[r2SCAN+rVV10] Lu3Au3Bi2Sb2 (I213): heat of formation = -0.71 eV per atom
[r²SCAN] GeSb3O6 (P21): heat of formation = -1.40 eV per atom